DFT results

amorphous In-Zn oxide (In:Zn = 1:2), O atom (bonded to 3 In and 1 Zn; to 2 In and 1 Zn without the defect; 2.90 Å from the defect) at an O vacancy (charge 0; the missing O was bonded to 2 In and 2 Zn; nearest metals In at 2.0 Å, Zn at 2.0 Å, Zn at 2.1 Å, In at 2.4 Å and Zn at 3.4 Å) | r²SCAN (remark: such values missed their lab check; a learned potential made the glass; it may ionize in a larger cell) | ¹⁷O quadrupolar coupling constant C_Q: 3.60 MHz | electric-field-gradient (EFG) asymmetry η: 0.84
amorphous In-Ga mixed oxide with a molar In-to-Ga ratio of 2:1, O atom (bonded to 3 In and 1 Ga at 1.82 to 2.38 Å), melt-quench model no. 2, without defects | HSE06 on r²SCAN geometries (remark: such values missed their lab check; a learned potential made the glass; the sign means little, as η is near 1) | ¹⁷O quadrupolar coupling constant C_Q: -3.04 MHz
amorphous In-Ga-Zn oxide (In:Ga:Zn = 1:2:1), O atom (bonded to 3 In and 1 Ga; 3.89 Å from the defect) at an O vacancy holding one H (charge -1; as H on metal; the missing O was bonded to 3 In and 1 Ga; nearest metals Ga at 2.3 Å, In at 2.3 Å, In at 2.4 Å, In at 2.5 Å and Zn at 3.1 Å) | HSE06 on r²SCAN geometries (remark: such values missed their lab check; a learned potential made the glass; it may ionize in a larger cell; metals trap two of the electrons, and in HSE06 such forms are almost never as stable as charge +1; includes a lasting rearrangement of the glass) | ¹⁷O quadrupolar coupling constant C_Q: 3.18 MHz
amorphous In-Ga-Zn oxide (In:Ga:Zn = 4:2:3), O atom (bonded to 3 In and 1 Zn; 3.93 Å from the defect) at interstitial H (charge +1; as a hydroxyl; nearest metals Ga at 2.4 Å, In at 2.7 Å, Ga at 2.8 Å, In at 2.8 Å and In at 2.8 Å) | r²SCAN (remark: such values missed their lab check; a learned potential made the glass) | ¹⁷O quadrupolar coupling constant C_Q: -2.01 MHz | electric-field-gradient (EFG) asymmetry η: 0.76
amorphous In-Ga-Zn oxide (In:Ga:Zn = 2:2:1), O atom (of a hydroxyl; neighbours Ga at 1.93 Å (which has 4 O), Zn at 2.05 Å (4 O), In at 2.24 Å (6 O); H at 0.980 Å; 0.98 Å from the defect) at interstitial H (charge +1; as a hydroxyl; nearest metals Ga at 2.4 Å, Zn at 2.6 Å, In at 2.7 Å, Ga at 2.8 Å and In at 2.9 Å) | r²SCAN (remark: such values missed their lab check; a learned potential made the glass) | ¹⁷O quadrupolar coupling constant C_Q: -5.01 MHz | electric-field-gradient (EFG) asymmetry η: 0.33
amorphous In-Ga-Zn oxide (In:Ga:Zn = 2:1:1), O atom (bonded to 2 Ga and 1 Zn at 1.83 to 2.03 Å), defect-free, quenched sample 7 | HSE06 on r²SCAN geometries (remark: such values missed their lab check; a learned potential made the glass) | ¹⁷O quadrupolar coupling constant C_Q: -4.30 MHz
a-In–Ga–Zn–O with cation ratio In:Ga:Zn = 1:1:4, O atom (bonded to 1 In and 3 Zn at 1.90 to 2.33 Å), melt-quench model no. 3, without defects | HSE06 on r²SCAN geometries (remark: such values missed their lab check; a learned potential made the glass) | ¹⁷O quadrupolar coupling constant C_Q: -1.07 MHz
amorphous In-Ga mixed oxide with a molar In-to-Ga ratio of 1:5, O atom (bonded to 3 Ga; 3.87 Å from the defect) at an O vacancy (charge +2; the missing O was bonded to 3 Ga; nearest metals Ga at 2.0 Å, Ga at 2.1 Å, Ga at 2.5 Å, In at 3.0 Å and Ga at 3.3 Å) | HSE06 on r²SCAN geometries (remark: such values missed their lab check; a learned potential made the glass) | ¹⁷O quadrupolar coupling constant C_Q: 6.81 MHz
a-In–Ga–Zn–O with cation ratio In:Ga:Zn = 3:2:1, O atom (bonded to 3 In; 3.01 Å from the defect) at an O vacancy (charge 0; the missing O was bonded to 2 In and 1 Ga; nearest metals In at 1.7 Å, In at 1.8 Å, Ga at 2.4 Å, In at 3.0 Å and Ga at 3.4 Å) | HSE06 on r²SCAN geometries (remark: such values missed their lab check; a learned potential made the glass) | ¹⁷O quadrupolar coupling constant C_Q: -3.97 MHz
amorphous In-Ga-Zn oxide (In:Ga:Zn = 1:3:2), O atom (bonded to 2 Ga and 1 Zn; 3.54 Å from the defect) at interstitial H (charge -1; as a hydroxyl; nearest metals Ga at 2.4 Å, Zn at 2.6 Å, In at 3.0 Å, Ga at 3.1 Å and Zn at 3.3 Å) | HSE06 on r²SCAN geometries (remark: such values missed their lab check; a learned potential made the glass; metals trap two of the electrons, and in HSE06 such forms are almost never as stable as charge +1; includes a lasting rearrangement of the glass) | ¹⁷O quadrupolar coupling constant C_Q: -3.97 MHz
InGaZnO4 in a low-density amorphous state at 5.24 g/cm³, O atom (bonded to 2 Ga and 2 Zn; to 1 Ga and 2 Zn without the defect; 3.82 Å from the defect) at an O vacancy (charge +2; the missing O was bonded to 1 In, 2 Ga and 1 Zn; nearest metals Ga at 1.9 Å, Ga at 2.0 Å, Zn at 2.1 Å, In at 2.5 Å and Zn at 3.7 Å) | LAK on r²SCAN geometries (remark: such values missed their lab check; a learned potential made the glass; includes a lasting rearrangement of the glass; the sign means little, as η is near 1) | ¹⁷O quadrupolar coupling constant C_Q: 1.74 MHz
amorphous-phase Ga2O3, O atom (bonded to 3 Ga; 2.71 Å from the defect) at interstitial H (charge +1; as a hydroxyl; nearest metals Ga at 2.5 Å, Ga at 2.6 Å, Ga at 2.6 Å, Ga at 3.2 Å and Ga at 3.3 Å) | r²SCAN (remark: such values missed their lab check; a learned potential made the glass) | ¹⁷O quadrupolar coupling constant C_Q: 6.04 MHz | electric-field-gradient (EFG) asymmetry η: 0.34